Simulation summary

rhombohedral NiPd (10-11) surface (R-3m), 9.3 Å thick
functional: PBE
mean distance to the nearest neighbour: 2.499 Å
distance between the film's outermost nuclei: 8.641 Å
shortest distance between two atoms: 2.408 Å

monoclinic NbYO4 (P2/c)
functional: PBEsol
static permittivity: 17

orthorhombic HfSiO4 (010) surface (Cmmm), 13.0 Å thick
functional: PBE
ionization potential: 7.4 eV

rhombohedral B2NP (R3m)
functional: PBE
calculated band gap: 0.3 eV

trigonal TiHf2CN2 (P3m1), F-on-C substitution (F_C), sublattice concentration 1/4
functional: PBEsol
remark: doubtful
substitution energy: -1.5 eV

trigonal In2CS (11-20) surface (P3m1), 7.6 Å thick
functional: HSE06
calculated band gap: 1.2 eV

cubic Mn3Ge (111) surface (Pm-3m), 8.3 Å thick
functional: PBEsol
mean distance to the nearest neighbour: 2.482 Å
distance between the film's outermost nuclei: 6.566 Å
shortest distance between two atoms: 2.464 Å

trigonal AlCo2Si2 (P-3m1), Ni-on-Al substitution (Ni_Al), sublattice concentration 1/6
functional: PBE
lattice constant a: 3.923 Å
lattice constant c: 4.620 Å
mean distance from the doped site to its 6 nearest neighbours: 2.382 Å
change in volume per atom: -0.481 %

In3Ga2As5 (Cm), (11-20) surface, 8.4 Å film
functional: PBEsol
surface energy: 0.5 J/m²

tetragonal Ru2MoNb (P4/mmm), Mn-on-Nb substitution (Mn_Nb), sublattice concentration 1/8
functional: PBEsol
lattice constant a: 2.820 Å
lattice constant c: 7.390 Å
mean distance from the doped site to its 12 nearest neighbours: 2.675 Å
change in volume per atom: -1.420 %

tetragonal Al2PtRh (110) surface (P4/mmm), 8.8 Å thick
functional: LDA
surface energy: 1.6 J/m²

rhombohedral InSbSe3 (R3m), sheet, 1 ML
functional: rVV10
cleavage energy: 0.4 J/m²

SnS2, sheet
functional: HSE06@PBE
ionization potential: 7.3 eV

Ti2N2ClBr, sheet
functional: PBE
lattice constant a: 3.326 Å
lattice constant b: 3.956 Å
height between the outermost atoms: 5.367 Å

GeAsSe, neutral Ge monovacancy (V_Ge) (site 1 of 2) in a sheet, 24-atom host supercell
functional: r2SCAN
electron affinity: 4.3 eV

monoclinic SnZrSe4 (P2/m), sheet, 3L
functional: PBE+D3(BJ)
density of states within about 0.2 eV of the Fermi level: 0.238 states/eV per atom